Computed values

rev-vdW-DF2 run on adsorbed SiH₂I₂ on iPr-amd-precovered (1.3 nm⁻²) Ni/Si-terminated NiSi(111), 1.54 nm² cell, iPr-amd: N,N'-diisopropylacetamidinate (remark: an adsorbed state may be short-lived) finished: d(I–Si) in the adsorbate = 2.47 Å, d(Si–H) in the adsorbate = 1.49 Å